formula & space group & case & theory & remark & maximum zone-center phonon frequency (no LO-TO splitting) [cm⁻¹] \\
\hline
Ga$_{2}$SiS & I$\bar{4}$2d & - & PET-OMAD-S+D3(BJ) (machine-learned potential) & without LO-TO splitting & 416 \\
Mg$_{2}$Ba$_{3}$As$_{4}$ & C2/m & 4.5 GPa & r2SCAN meta-GGA & without LO-TO splitting & 293 \\
Hf$_{3}$SiO$_{8}$ & I$\bar{4}$2m & keeping the Hf$_{3}$GeO$_{8}$ lattice & HSE06 hybrid DFT & without LO-TO splitting & 837 \\
YMn2Ge2 & I4/mmm & - & PET-OMat-S (machine-learned potential) & without LO-TO splitting & 284 \\